We ran r2SCAN meta-GGA on substitutional C on an O site near the amorphous SiO$_2$/amorphous InGaZnO$_4$ interface (1.2 Å into the amorphous SiO2 from interface 1) (remark: one site in one model; includes a wider rearrangement of the stack; an unsure charge correction; its depth differs with its charge; the same calculation in HSE06 missed its lab check) and found that its E$_t$ − E$_v$ (+6/+4), a-InGaZnO$_4$ is 0.32 eV.
We ran HSE06 hybrid DFT on substitutional N on an O site near the amorphous Al$_2$O$_3$/amorphous InGaZnO$_4$ interface (5.2 Å into the amorphous Al2O3 from interface 2, at a site bonded to 3 Al) (remark: one site in one model; a metastable level; includes a wider rearrangement of the stack; not converged with the cell's size; an unsure charge correction; this method missed its lab check) and found that its E$_t$ − E$_v$ (+3/+2), a-InGaZnO$_4$ is 1.80 eV, its E$_c$ − E(+3/+2), amorphous InGaZnO$_4$ is 0.82 eV, its E$_t$ − E$_v$ (+3/+2), a-Al$_2$O$_3$ is 1.49 eV and its E$_c$ − E(+3/+2), amorphous Al$_2$O$_3$ is 3.95 eV.